Simulation summary

* Nb2N (niobium subnitride) (space group P6_3/mmc, #194), on the lattice of Mo2N: DFT-PBEsol mean NN distance 2.136 angstrom, average distance from the Nb site to its 3 nearest neighbors 2.136 angstrom
* Au2CdSiTe4 (space group I-4, #82), on the lattice of Au2ZnSiTe4: DFT-r2SCAN mean NN distance 2.596 angstrom, average distance from the Cd site to its 4 nearest neighbors 2.769 angstrom
* AgNaSn2Br6 (space group R3), on the lattice of AgNaSn2Cl6: DFT-HSE06 mean NN distance 2.814 angstrom, average distance from the Br site to its 4 nearest neighbors 2.928 angstrom
* potassium chloride KCl2 (space group I4/mmm, #139), on the lattice of RbCl2: DFT-HSE06 mean NN distance 2.694 angstrom, average distance from the K site to its 5 nearest neighbors 3.244 angstrom
* Hg2STe (space group P-4m2), +3% biaxial strain in the (001) plane, other dimensions held: DFT-r2SCAN mean NN distance 2.720 angstrom, shortest center-to-vertex distance in the Hg coordination polyhedron 2.674 angstrom, largest Hg–ligand distance in the first coordination shell 2.859 angstrom
* CdHgZn3Se5 (space group R3m), on the lattice of CdHgZn3S5: DFT-r2SCAN mean NN distance 2.382 angstrom, average distance from the Se site to its 4 nearest neighbors 2.428 angstrom
* barium zinc platinum oxide BaZnPt2O6 (space group Amm2, #38): DFT-r2SCAN mean NN distance 2.083 angstrom, lattice parameter a 7.565 angstrom, b-axis length 3.217 angstrom
* La-Hf-Pd compound LaHfPd2 (space group P4/mmm, #123): DFT-r2SCAN (remark: doubtful) mean NN distance 2.920 angstrom, lattice parameter a 3.361 angstrom, length of lattice vector c 7.502 angstrom, average distance from the Hf site to its 8 nearest neighbors 2.795 angstrom
* SiSn (space group Pmma, #51), +3.6% biaxial strain in the (001) plane, other dimensions held: DFT-r2SCAN mean NN distance 2.587 angstrom, shortest center-to-vertex distance in the Si coordination polyhedron 2.512 angstrom, largest Si–ligand distance in the first coordination shell 2.662 angstrom
* NiSn (space group P63/mmc), on the lattice of AuSn: DFT-r2SCAN mean NN distance 2.838 angstrom, average distance from the Ni site to its 8 nearest neighbors 2.858 angstrom
* Au-Ag-Ga compound Au2AgGa (space group P4/mmm, #123), on the lattice of Pd2AgGa: DFT-r2SCAN mean NN distance 2.687 angstrom, average distance from the Au site to its 13 nearest neighbors 2.833 angstrom
* KIF2 (space group P6_3/mmc, #194), +3% biaxial strain in the (10-10) plane, other dimensions held: DFT-HSE06 mean NN distance 2.284 angstrom, shortest center-to-vertex distance in the K coordination polyhedron 2.801 angstrom, largest K–ligand distance in the first coordination shell 2.846 angstrom
* nickel germanide Ni3Ge (space group P6_3/mmc, #194), on the lattice of Ni3Sn: DFT-r2SCAN mean NN distance 2.590 angstrom, average distance from the Ge site to its 12 nearest neighbors 2.609 angstrom
* Y-Hf-Cu compound YHfCu2 (space group P4/mmm, #123), on the lattice of YHfZn2: DFT-r2SCAN mean NN distance 2.872 angstrom, average distance from the Cu site to its 13 nearest neighbors 3.085 angstrom
* HfGeO4 (space group Pmn21), on the lattice of HfZrO4: DFT-PBEsol mean NN distance 1.912 angstrom, average distance from the Ge site to its 9 nearest neighbors 2.386 angstrom
* ZnV2O6 (space group C2), +1.8% shear strain between [010] and [001]: DFT-PBEsol mean NN distance 1.733 angstrom, shortest center-to-vertex distance in the Zn coordination polyhedron 1.908 angstrom